## gaseous Y(EtCp), name: (ethylcyclopentadienyl)yttrium
PBE0-D3(BJ)//ωB97X-D3(BJ) results
remark: not checked against measurements; a ground state's spin is unsure
vertical ionization potential: 5.26 eV
adiabatic ionization energy (rearranged cation): 5.00 eV
EA_v: 0.52 eV
AEA: 0.59 eV

## gaseous GaMe(OH), name: hydroxo(methyl)gallium
r²SCAN-D4//ωB97X-D3(BJ) results
remark: not checked against measurements
vertical ionization potential: 7.81 eV
adiabatic ionization energy (AIE): 6.83 eV
EA_v: 0.87 eV
AEA: 1.24 eV
anion VDE: 1.46 eV

## gaseous Ta(NH2), name: amidotantalum
PBE0-D3(BJ)//ωB97X-D3(BJ) results
remark: not checked against measurements; not a one-electron transition, so may not be a spectrum's first strong band
vertical ionization potential: 6.81 eV

## gaseous Rh(NH2)(chd), name: amido(1,3-cyclohexadiene)rhodium
r²SCAN-D4//ωB97X-D3(BJ) results
remark: not checked against measurements
vertical ionization potential: 7.28 eV
adiabatic ionization energy (AIE): 7.01 eV
AEA: 0.29 eV
anion VDE: 0.70 eV

## gaseous SnH2, name: tin dihydride
r²SCAN-D4//ωB97X-D3(BJ) results
remark: not checked against measurements
vertical ionization potential: 8.88 eV
IE_ad (cation made up of loosely associated fragments): 7.81 eV
EA_v: 1.30 eV
AEA: 1.35 eV
anion VDE: 1.33 eV

## gaseous Mo(NH2)3, name: triamidomolybdenum
B2GP-PLYP-D3(BJ)//ωB97X-D3(BJ) results
remark: not checked against measurements
vertical ionization potential: 8.05 eV
adiabatic ionization energy (AIE): 6.61 eV
EA_v: 0.08 eV

## gaseous SnF2(OH)2, name: difluorodihydroxotin
ωB97M-V//ωB97X-D3(BJ) results
remark: not checked against measurements
vertical ionization potential: 12.74 eV
adiabatic ionization energy (AIE): 11.63 eV
EA_v: 0.67 eV
AEA: 1.75 eV
anion VDE: 3.48 eV

## gaseous Ga(CH2tBu)Cl2, name: dichloro(neopentyl)gallium
ωB97M-V//ωB97X-D3(BJ) results
vertical ionization potential: 10.34 eV

## gaseous RhO3, name: rhodium trioxide
PBE0-D3(BJ)//ωB97X-D3(BJ) results
remark: not checked against measurements
vertical ionization potential: 11.27 eV

## gaseous P(vinyl)3, name: trivinylphosphine
PBE0-D3(BJ)//ωB97X-D3(BJ) results
remark: not checked against measurements
vertical ionization potential: 8.06 eV
adiabatic ionization energy (AIE): 7.36 eV

## gaseous TeCl2, name: tellurium dichloride
CCSD(T)//ωB97X-D3(BJ) results
remark: not checked against measurements
vertical ionization potential: 8.85 eV
adiabatic ionization energy (AIE): 8.82 eV
EA_v: 0.82 eV
anion VDE: 3.71 eV

## gaseous SiClI2, name: chlorodiiodosilyl radical
B2GP-PLYP-D3(BJ)//ωB97X-D3(BJ) results
remark: not checked against measurements
vertical ionization potential: 8.23 eV
EA_v: 2.14 eV
AEA: 3.08 eV
anion VDE: 3.61 eV

## gaseous CH2FCF2, name: 1,1,2-trifluoroethyl radical
ωB97M-V//ωB97X-D3(BJ) results
remark: not checked against measurements
vertical ionization potential: 9.69 eV
EA_v: 0.30 eV
AEA to a weakly bound anionic complex of fragments: 2.20 eV
vertical detachment energy (VDE) of the anion as a loosely bound fragment complex: 4.34 eV

## gaseous SiCpF, name: (cyclopentadienyl)fluorosilicon
r²SCAN-D4//ωB97X-D3(BJ) results
remark: not checked against measurements
vertical ionization potential: 8.85 eV
adiabatic ionization energy (AIE): 8.00 eV

## gaseous RhI(CO)2, name: dicarbonyliodorhodium
PBE0-D3(BJ)//ωB97X-D3(BJ) results
remark: not checked against measurements
vertical ionization potential: 8.81 eV
adiabatic ionization energy (AIE): 8.76 eV
AEA: 2.40 eV

## gaseous AlMe(tBu), name: (tert-butyl)(methyl)aluminium
ωB97M-V//ωB97X-D3(BJ) results
remark: not checked against measurements
vertical ionization potential: 6.62 eV
EA_v: 0.76 eV
AEA: 1.08 eV
anion VDE: 1.29 eV

## gaseous SFCl, name: chlorofluorosulfur
r²SCAN-D4//ωB97X-D3(BJ) results
remark: not checked against measurements
vertical ionization potential: 9.56 eV
anion VDE: 3.28 eV

## gaseous CClI3, name: chlorotriiodomethane
CCSD(T)//ωB97X-D3(BJ) results
vertical ionization potential: 9.10 eV

## gaseous YCl3(PH3), name: trichloro(phosphine)yttrium
CCSD(T)//ωB97X-D3(BJ) results
remark: not checked against measurements
vertical ionization potential: 11.14 eV
adiabatic ionization energy (AIE): 9.89 eV
EA_v: 0.29 eV
AEA: 0.94 eV
anion VDE: 1.37 eV

## gaseous NbOBr, name: bromooxoniobium
CCSD(T)//ωB97X-D3(BJ) results
remark: not checked against measurements
vertical ionization potential: 7.84 eV
adiabatic ionization energy (AIE): 7.76 eV
EA_v: 1.56 eV
AEA: 1.78 eV
anion VDE: 1.90 eV

## gaseous Zn(NEtMe)2, name: bis(ethylmethylamido)zinc
B2GP-PLYP-D3(BJ)//ωB97X-D3(BJ) results
remark: not checked against measurements
vertical ionization potential: 7.49 eV
adiabatic ionization energy (AIE): 7.17 eV

## gaseous TiMe2, name: dimethyltitanium
ωB97M-V//ωB97X-D3(BJ) results
remark: not checked against measurements
vertical ionization potential: 6.82 eV
adiabatic ionization energy (AIE): 6.66 eV

## gaseous TiCl2(OtBu), name: (tert-butoxo)dichlorotitanium
B2GP-PLYP-D3(BJ)//ωB97X-D3(BJ) results
remark: not checked against measurements
vertical ionization potential: 7.91 eV
adiabatic ionization energy (AIE): 7.64 eV
EA_v: 0.67 eV
AEA: 1.19 eV
anion VDE: 1.66 eV

## gaseous MoCl5(OMe2), name: pentachloro(dimethyl ether)molybdenum
ωB97M-V//ωB97X-D3(BJ) results
remark: not checked against measurements; far from the other functionals
vertical ionization potential: 9.10 eV
adiabatic ionization energy (AIE): 8.93 eV
AEA: 4.15 eV
anion VDE: 4.31 eV